Computed values

formula, symmetry, functional, ρ_calc [g/cm3], E_compound − E_competing phases [meV per atom], E_coh [eV atom⁻¹]
Li4SrTe3, R-3m, DFT (PBE), 3.86, 1, 3.13